Q: What does r2SCAN+rVV10//rev-vdW-DF2 give for the reaction CH3CO* → CH2CO* + H* on Rh(111) (remark: the same calculation in rev-vdW-DF2 missed its lab check; the slab's lower magnetic state isn't used)?
A: The E_a from the adsorbed reactant is 0.68 eV.

Task: estimate the harmonic transition-state theory on r2SCAN+rVV10//rev-vdW-DF2 result for splitting of chemisorbed MoCl3 into adsorbed MoCl2 and a chlorine adatom on Si-terminated Mo5Si3(110) (remark: the same calculation in rev-vdW-DF2 missed its lab check on barriers).
Answer: base-10 logarithm of the forward reaction rate constant in s⁻¹ at 200 °C 5.5, base-10 logarithm of the forward reaction rate constant in s⁻¹ at 300 °C 6.7, base-10 logarithm of the forward reaction rate constant in s⁻¹ at 400 °C 7.5 and log10 of the backward rate constant in site⁻¹ s⁻¹ at 300 °C and unit coverages 4.8